Calculated properties

| formula | case | method | remark | result |
|---|---|---|---|---|
| C DB backed by three Si atoms near the 4H-SiC(1-100)/SiO2 interface | 0.2 Å into the 4H-SiC from interface 1, total charge 0, reaction: C• + H2 → C-H + H | LC-ωPBE | one path at one site in one model; the same calculation in HSE06 missed its lab check | relative energy of the initial state (zero: separated neutral dangling bond and H2 gas molecule) 0.05 eV; ETS − E(DB⁰) − E(H2, gas) 0.63 eV; ΔEFS vs. DB⁰ + H2(g) -0.02 eV; reaction energy for infinitely separated reactants and products -0.05 eV |
| Si dangling bond back-bonded to two Si atoms and one O atom near the interface of the HfO2/nitrided SiO2/Si(001) stack | 0.4 Å into the Si from interface 1, the upper (001) face of Si against SiO2, total charge 0, reaction: Si• + H2 → Si-H + H | HSE06 hybrid DFT | one path at one site in one model; the released atom ends up bonded, not free; this method missed its lab check | relative energy of the initial state (zero: separated neutral dangling bond and H2 gas molecule) 0.10 eV; ETS − E(DB⁰) − E(H2, gas) 0.97 eV; reaction energy for infinitely separated reactants and products 0.90 eV |
| silicon dangling bond back-bonded to three oxygen atoms near the interface of SiO2 with Si0.75Ge0.25(110) coherently strained to Si | 4.3 Å into the amorphous SiO2 from interface 2, total charge 0, reaction: Si• + H2 → Si-H + H | HSE06 hybrid DFT | one path at one site in one model; the reactants have a lower arrangement; this method missed its lab check | relative energy of the initial state (zero: separated neutral dangling bond and H2 gas molecule) 0.38 eV |
| Si dangling bond (backed by two Si and one O) near the interface of SiO2 on Si(001) (model 3) | 0.7 Å into the Si from interface 2, total charge 0, reaction: Si• + H2 → Si-H + H | RPBE | one path at one site in one model; the released atom ends up bonded, not free; the same calculation in HSE06 missed its lab check | relative energy of the initial state (zero: separated neutral dangling bond and H2 gas molecule) 0.85 eV; ETS − E(DB⁰) − E(H2, gas) 1.21 eV; reaction energy for infinitely separated reactants and products 1.44 eV |
| two-Si-backed N dangling-bond trap near Si3N4 on polar-face Al0.25Ga0.75N | 2.7 Å into the amorphous Si3N4 from interface 1, the metal face, (0001), of Al0.25Ga0.75N against Si3N4, total charge 0, reaction: N• + H2 → N-H + H | HSE06 hybrid DFT | one path at one site in one model; the dangling bond's spin starts on another atom; the released atom ends up bonded, not free; not checked against measurements | relative energy of the initial state (zero: separated neutral dangling bond and H2 gas molecule) 0.84 eV; ΔEFS vs. DB⁰ + H2(g) -0.84 eV; reaction energy for infinitely separated reactants and products -0.29 eV |